First-principles data

TASK run on pseudobrookite magnesium dititanate finished: calculated TASK band gap indirectness (E_dir − Eg) = 0.05 eV
TASK run on stannite CuZn₂GaS₄ finished: calculated TASK band gap indirectness (E_dir − Eg) = 0.00 eV
TASK run on ZnBeSi2N4 (space group I-4) finished: calculated TASK band gap indirectness (E_dir − Eg) = 0.19 eV
TASK run on monoclinic In₂Ga₄O₉ (space group C2/m) finished: calculated TASK band gap indirectness (E_dir − Eg) = 0.00 eV
TASK run on zircon terbium orthovanadate (remark: 4f levels left out) finished: calculated TASK band gap indirectness (E_dir − Eg) = 0.00 eV
TASK run on ilmenite-type magnesium metastannate finished: calculated TASK band gap indirectness (E_dir − Eg) = 0.19 eV
TASK run on monoclinic In₃AsP₂ (space group Cc) finished: calculated TASK band gap indirectness (E_dir − Eg) = 0.00 eV
TASK run on trigonal Cs₂LiAlCl₆ (space group P3̄m1) finished: calculated TASK band gap indirectness (E_dir − Eg) = 0.00 eV
TASK run on orthorhombic Na₂PtO₂ (space group Immm) finished: calculated TASK band gap indirectness (E_dir − Eg) = 0.40 eV
TASK run on rhombohedral sodium metaniobate (NaNbO₃) (space group R3c) finished: calculated TASK band gap indirectness (E_dir − Eg) = 0.00 eV
TASK run on alpha-arsenic monosulfide finished: calculated TASK band gap indirectness (E_dir − Eg) = 0.20 eV
TASK run on orthorhombic SrZnOTe (space group Cmcm) finished: calculated TASK band gap indirectness (E_dir − Eg) = 0.07 eV
TASK run on orthorhombic Ga₂GeO₄ (space group Ama2) finished: calculated TASK band gap indirectness (E_dir − Eg) = 0.07 eV
TASK run on trigonal PtSeS (space group P3m1) finished: calculated TASK band gap indirectness (E_dir − Eg) = 0.47 eV
TASK run on orthorhombic K₂Zn₃SnP₄ (space group C222) finished: calculated TASK band gap indirectness (E_dir − Eg) = 0.00 eV
TASK run on stibnite (Sb2S3) (space group Pnma) finished: calculated TASK band gap indirectness (E_dir − Eg) = 0.04 eV
TASK run on orthorhombic Rb₂P₂S₆ (space group Immm) finished: calculated TASK band gap indirectness (E_dir − Eg) = 0.02 eV
TASK run on BaSn3O4 (space group P-62c) finished: calculated TASK band gap indirectness (E_dir − Eg) = 0.00 eV
TASK run on chalcopyrite zinc silicon diphosphide (space group I4̄2d) finished: calculated TASK band gap indirectness (E_dir − Eg) = 0.00 eV
TASK run on NbBr4 (space group C2/m) finished: calculated TASK band gap indirectness (E_dir − Eg) = 0.02 eV
TASK run on ZnIn2GeN4 (space group Pc) finished: calculated TASK band gap indirectness (E_dir − Eg) = 0.00 eV
TASK run on rhombohedral Sb₂Te₂S (space group R3̄m) finished: calculated TASK band gap indirectness (E_dir − Eg) = 0.00 eV
TASK run on Tm2MgSe4 (space group Fd-3m) (remark: 4f levels left out) finished: calculated TASK band gap indirectness (E_dir − Eg) = 0.00 eV
TASK run on tetragonal lithium metaborate (LiBO₂) (space group I4̄2d) finished: calculated TASK band gap indirectness (E_dir − Eg) = 0.14 eV